quartz (SiO2) in P3221, C incorporated on the Si sublattice adjacent to a vacancy on the Si sublattice (C_Si–V_Si), charge 0, atom: O with 2 O at 1.42 to 1.49 Å, part of the defect; r²SCAN; ground-state q_Bader(O): -0.04 e; Bader charge difference Δq of O (defective minus pristine crystal): 1.58 e
hexagonal La2O3, Si incorporated on the La sublattice adjacent to a vacancy on the La sublattice (Si_La–V_La), defect charge of -2; r²SCAN; Bader effective charge of an individual O atom at a distance of 1.2 Å from the defect center: -1.52 e; Bader effective charge of an individual O atom at a distance of 1.8 Å from the defect center: -1.56 e; mean Bader charge per atom for 2 O atoms lying 2.8 Å from the defect center: -1.56 e; mean Bader charge per atom for 2 O atoms lying 3.1 Å from the defect center: -1.33 e; mean Bader charge per atom for 2 La atoms lying 3.2 Å from the defect center: 2.09 e; mean Bader charge per atom for 2 O atoms lying 3.6 Å from the defect center: -1.41 e
α-Al2O3 in R-3c, Tc on Al's site, charge -2; r²SCAN; mean Bader charge per atom for 6 O atoms lying 2.1 Å from the defect center: -1.61 e; Bader effective charge of an individual Al atom at a distance of 2.5 Å from the defect center: 2.51 e; mean Bader charge per atom for 3 Al atoms lying 2.7 Å from the defect center: 2.51 e; mean Bader charge per atom for 3 O atoms lying 3.3 Å from the defect center: -1.68 e; mean Bader charge per atom for 2 Al atoms lying 3.3 Å from the defect center: 2.51 e; Bader effective charge of an individual O atom at a distance of 4.3 Å from the defect center: -1.67 e
hydroxylated monoclinic HfO2(001), with 7.6 bridging OH per nm², surface O atom (bonded to 2 Hf; accepting an H bond from O; 0.3 Å below the surface's top heavy atom; one of 4 alike); r2SCAN on r2SCAN+rVV10 geometries; ground-state partial charge on O from Bader analysis: -1.24 e; Bader charge on O in the core-hole state, including the charge of the hole: -0.74 e
beta-Ga2O3 in C2/m, S on O's site next to interstitial H, charge +1, on the O site with 3 Ga at 1.84 to 1.94 Å, atom: O with 1 H at 0.98 Å and 3 Ga at 1.96 to 2.17 Å, 1.0 Å from the defect; r²SCAN; ground-state q_Bader(O): -1.30 e; Bader charge difference Δq of O (defective minus pristine crystal): 0.00 e
(111) face of silicon whose topmost atoms each carry a single hydrogen atom, O atom (in H2O4Ru; bonded to Ru, and to 2 Si of the surface; one of 2 alike) of reacted RuO4 (split into Ru (on Si), 2 × OH (with H from the slab, on Si) and 2 × O (on Si)), adsorbate coverage of 0.87 per nm²; r2SCAN on r2SCAN+rVV10 geometries (remark: other products may be lower; less sure, as electrons probably drifted into a level that the hole pulls down); Bader charge on O in the core-hole state, including the charge of the hole: -0.98 e; extra electrons in the adsorbate's Bader volumes with the core hole relative to the ground state (overestimate of charge transfer): 0.33
InGaZnO4 in P2/m, Sn on Ga's site next to interstitial F, Ga and Zn ordered in rows, charge 0; r²SCAN; mean Bader charge per atom for 3 O atoms lying 2.0 Å from the defect center: -1.29 e; mean Bader charge per atom for 2 Zn atoms lying 2.6 Å from the defect center: 1.38 e; Bader effective charge of an individual O atom at a distance of 2.7 Å from the defect center: -1.30 e; Bader effective charge of an individual O atom at a distance of 3.0 Å from the defect center: -1.29 e; mean Bader charge per atom for 3 O atoms lying 3.1 Å from the defect center: -1.27 e; mean Bader charge per atom for 2 In atoms lying 3.2 Å from the defect center: 1.94 e
clean InP(110) surface, O atom (bonded to P and In of the surface; one of 2 alike) of reacted O3 (split into 3 × O (on In and P)), adsorbate coverage of 0.68 per nm²; r2SCAN on r2SCAN+rVV10 geometries (remark: other products may be lower); ground-state partial charge on O from Bader analysis: -1.45 e; Bader charge on O in the core-hole state, including the charge of the hole: -0.86 e; extra electrons in the adsorbate's Bader volumes with the core hole relative to the ground state (overestimate of charge transfer): 0.38; spread of the O 1s initial-state shifts across like atoms (highest minus lowest): 0.29 eV
clean GaAs(110) surface, O atom (bonded to Mo, and to Ga of the surface; one of 2 alike) of intact adsorbed MoO2Cl2, adsorbate coverage of 0.74 per nm²; r2SCAN on r2SCAN+rVV10 geometries; ground-state partial charge on O from Bader analysis: -0.92 e
monoclinic ZrO2 in P21/c, Al incorporated on the Zr sublattice adjacent to a vacancy on the O sublattice (Al_Zr–V_O), defect charge +1, O site with CN = 3, host d(O–Zr) = 2.05–2.16 Å; r²SCAN; Bader effective charge of an individual O atom at a distance of 3.8 Å from the defect center: -1.36 e; Bader effective charge of an individual O atom at a distance of 5.0 Å from the defect center: -1.35 e; Bader effective charge of an individual O atom at a distance of 5.1 Å from the defect center: -1.34 e; Bader effective charge of an individual O atom at a distance of 5.3 Å from the defect center: -1.33 e; Bader effective charge of an individual Zr atom at a distance of 5.8 Å from the defect center: 2.67 e